Simulation summary

crystal, system, functional, remark, Al 2p3/2 binding energy shift relative to the substrate peak [eV], initial-state contribution to the Al 2p3/2 core-level shift relative to the substrate peak [eV], final-state contribution to the Al 2p3/2 core-level shift relative to the substrate peak [eV]
clean AlN(101̄0) slab, "surface Al atom (bonded to 3 N, and to N of the adsorbate; level with the adsorbate-free surface's top heavy atom; one of 2 alike) beside reacted HfCp(NMe2)3 (split into C9H17HfN2 (on Al and N) and C2H6N (on Al)), coverage 0.59 per nm²", r2SCAN ΔSCF on r2SCAN+rVV10 geometries, "its lab check passed, but had no case like this; other products may be lower", 0.63, 0.60, 0.03